Simulation summary

According to PBEsol on r²SCAN geometries, a Bi dopant on a N site (Bi(N)) in TiN [Fm-3m, cubic] (remark: not checked against measurements) has a Bi impurity formation energy, referenced to bulk Bi and N2 of 12.80 eV.
At the optB86b-vdW on r²SCAN geometries level, V on Mo's site in Mo3Si [Pm-3n] (rich limits set by the pure elements or spontaneous vacancies, ignoring other compounds) (remark: not checked against measurements) shows a solution energy of V under Mo-rich conditions, relative to bulk V of -0.53 eV and a solution energy of V under Si-rich conditions, relative to bulk V of -0.93 eV.
According to r²SCAN, a Cl interstitial defect (Cl(i)) in PtAl2 [Fm-3m, cubic] (most stable site, Cl replaces Pt and kicks it off its lattice site, Cl bonded to 8 Al, displaced Pt off-lattice, Cl referenced to Cl2 gas) (remark: not checked against measurements; the lowest interstitial has a host atom off its site, which may take a high barrier to reach; in the undisturbed crystal it would dissolve less, bind to vacancies much more strongly and perhaps move faster) has a solution energy without ZPE correction of 0.40 eV and a solution energy E_sol including zero-point energy of 0.40 eV.
At the r²SCAN+rVV10 on rescaled r²SCAN geometries level, one Ar atom captured by the Ti monovacancy in TiSi2 [Fddd, orthorhombic] (Ar with 4 Ti and 10 Si neighbours, one Si moved onto an Ti site, vacancy formation included, Ar from Ar gas, removed Ti referenced to the pure element) (remark: not checked against measurements) shows a solution energy without ZPE correction of 9.55 eV and an E_sol incl. r2SCAN ZPE of 9.59 eV.